Calculated properties

[r2SCAN+U shifted to the HSE06 gap] CoMnAlO4 (space group P4122): ordinary refractive index at 589 nm = 2.25, index of refraction along c at a wavelength of 589 nm = 1.98
[r2SCAN+rVV10 shifted to the HSE06 gap] CsAu3Se2 (space group P-3m1): ordinary refractive index at 589 nm = 2.86, index of refraction along c at a wavelength of 589 nm = 2.65
[r2SCAN shifted to the HSE06 gap] MgGe2O5 (space group P-1): n(589 nm) at 50° from the b axis = 1.82, refractive index at 589 nm at 51° to the c axis = 1.85, refractive index at 589 nm at 48° to the c axis = 1.87
[r2SCAN shifted to the HSE06 gap] NpTeO6 (space group R-3): ordinary refractive index at 589 nm = 2.27, index of refraction along c at a wavelength of 589 nm = 2.28
[r2SCAN+U shifted to the HSE06 gap] BaVF5 (space group C2/c): index of refraction along c at a wavelength of 589 nm = 1.44, refractive index along the b axis at 589 nm = 1.47, n(589 nm) for E ⊥ bc = 1.50
[r2SCAN+U shifted to the HSE06 gap] KZnMoF6 (space group Imma): n (E ∥ a, λ = 589 nm) = 1.51, refractive index along the b axis at 589 nm = 1.49, index of refraction along c at a wavelength of 589 nm = 1.49
[r2SCAN shifted to the HSE06 gap] Pb2CdPuO6 (space group C2/m): n(589 nm) at 3° from the b axis = 2.40, refractive index at 589 nm at 12° to the c axis = 2.42, index of refraction at 589 nm along a principal axis tilted 25° from a = 2.52
[r2SCAN shifted to the HSE06 gap] Sr5Nb4O15 (space group P-3c1): ordinary refractive index at 589 nm = 2.19, index of refraction along c at a wavelength of 589 nm = 2.07